Calculated properties

Q: What does HSE give for a neutral Hf-on-Cu antisite in Hf5CuSb3 (P63/mcm) (36-atom cell)?
A: The electronic DOS in a window of about ±0.4 eV centered on the Fermi energy is 0.489 states/eV per atom.

Q: What does LAK give for a neutral Fe-on-P antisite defect in YFe2GeP (I4mm) (25-atom cell) (remark: doubtful: the cells may be in different spin or electronic states, so their differences needn't come from the stated change)?
A: The electronic DOS in a window of about ±0.4 eV centered on the Fermi energy is 0.577 states/eV per atom.

Q: What does TM give for a Re-for-W substitution (next to 4 Mo and 4 W) in NbW2Mo (F-43m) (1 in 16)?
A: The electronic DOS in a window of about ±0.4 eV centered on the Fermi energy is 0.460 states/eV per atom.

Task: estimate the r²SCAN result for SrAu3Ga2 (P6/mmm) (remark: doubtful).
Answer: electronic DOS in a window of about ±0.4 eV centered on the Fermi energy 0.415 states/eV per atom

Q: What does GGA-PBEsol give for a neutral vacant O site (site 2 of 2) in TiBiAl2O6 (R3) (40-atom cell)?
A: The electronic DOS in a window of about ±0.4 eV centered on the Fermi energy is 0.336 states/eV per atom, the spin polarization near the Fermi level is 79.36 %, the net spin magnetization integrated over the cell is 3.99 μB and the largest single-site spin moment (m_max) is 0.698 μB.

Q: What does r²SCAN give for a Zn-for-Al substitution in Sc3AlO (Pm-3m) (1 in 8)?
A: The electronic DOS in a window of about ±0.4 eV centered on the Fermi energy is 0.627 states/eV per atom.

Task: estimate the HSE result for Fe5Rh3 (Im-3m).
Answer: electronic DOS in a window of about ±0.4 eV centered on the Fermi energy 0.171 states/eV per atom, spin polarization near the Fermi level -14.94 % and largest single-site spin moment (m_max) 3.495 μB

Task: estimate the HSE result for a neutral vacant Hf site (next to 2 Hf, 5 Sc and 5 Zr) in Sc3Hf4Zr4 (P-1) (44-atom cell).
Answer: electronic DOS in a window of about ±0.4 eV centered on the Fermi energy 1.032 states/eV per atom

Task: estimate the GAM result for Fe3B (Pnma).
Answer: electronic DOS in a window of about ±0.4 eV centered on the Fermi energy 0.645 states/eV per atom, spin polarization near the Fermi level -49.96 % and largest single-site spin moment (m_max) 2.500 μB

Task: estimate the r²SCAN result for Hf2TaW3Sn2 (Cm).
Answer: electronic DOS in a window of about ±0.4 eV centered on the Fermi energy 0.513 states/eV per atom

Task: estimate the GGA-PBEsol result for a neutral vacant Al site (10-fold site) in MnCo2Al4 (R-3m) (42-atom cell).
Answer: electronic DOS in a window of about ±0.4 eV centered on the Fermi energy 0.537 states/eV per atom, spin polarization near the Fermi level 0.38 %, net spin magnetization integrated over the cell 1.904 μB and largest single-site spin moment (m_max) 2.824 μB

Q: What does r²SCAN+rVV10 give for a neutral vacant P site (4-fold site) in Y2Ni4CuP3 (P-4m2) (40-atom cell)?
A: The electronic DOS in a window of about ±0.4 eV centered on the Fermi energy is 0.564 states/eV per atom.

Q: What does HSE12s give for YScB4 (P6/mmm)?
A: The electronic DOS in a window of about ±0.4 eV centered on the Fermi energy is 0.244 states/eV per atom.

Task: estimate the HSE12s result for a neutral Se-on-As antisite defect (site 2 of 2) in Y8As4PSe3 (R-3m) (32-atom cell).
Answer: electronic DOS in a window of about ±0.4 eV centered on the Fermi energy 0.279 states/eV per atom

Q: What does r²SCAN+rVV10 give for an Au-for-Pt substitution (4-fold site) in Sr2RuPt3Ge4 (P-4m2) (1 in 9)?
A: The electronic DOS in a window of about ±0.4 eV centered on the Fermi energy is 0.407 states/eV per atom.

Task: estimate the r²SCAN result for PtPdF5 (C2/c) (remark: doubtful: a missing or small moment may come from starting with too little spin, or none).
Answer: electronic DOS in a window of about ±0.4 eV centered on the Fermi energy 0.407 states/eV per atom

Task: estimate the GGA-PBEsol result for a neutral Sb-on-B antisite defect (site 2 of 2) in InGa2B2Sb5 (Cm) (30-atom cell).
Answer: electronic DOS in a window of about ±0.4 eV centered on the Fermi energy 0.190 states/eV per atom

Task: estimate the HSE result for a Sc-for-Lu substitution in LuCuIn (P31m) (1 in 9).
Answer: electronic DOS in a window of about ±0.4 eV centered on the Fermi energy 0.312 states/eV per atom

Task: estimate the HSE result for a neutral Li self-interstitial in RbLiHgF6 (P312) (27-atom cell).
Answer: electronic DOS in a window of about ±0.4 eV centered on the Fermi energy 0.297 states/eV per atom

Task: estimate the DFT-LDA result for Zr2TaTe6 (C2/m).
Answer: electronic DOS in a window of about ±0.4 eV centered on the Fermi energy 0.493 states/eV per atom

Task: estimate the HSE result for a neutral Te vacancy (site 1 of 4) in Th7Te12 (P-6) (38-atom cell).
Answer: electronic DOS in a window of about ±0.4 eV centered on the Fermi energy 0.265 states/eV per atom

Task: estimate the r²SCAN result for a Ge-for-Pt substitution in Pt2Si3 (P63/mmc) (1 in 12).
Answer: electronic DOS in a window of about ±0.4 eV centered on the Fermi energy 0.258 states/eV per atom

Task: estimate the HSE12s result for an Ag-for-Ni substitution in Ni2B (I4/mcm) (1 in 16).
Answer: electronic DOS in a window of about ±0.4 eV centered on the Fermi energy 0.344 states/eV per atom

Task: estimate the r²SCAN result for Ti substituting for Fe in FeSn2 (I4/mcm) (1 in 8) (remark: not the ground state).
Answer: electronic DOS in a window of about ±0.4 eV centered on the Fermi energy 0.537 states/eV per atom, spin polarization near the Fermi level -20.37 %, net spin magnetization integrated over the cell 14.5 μB and largest single-site spin moment (m_max) 2.621 μB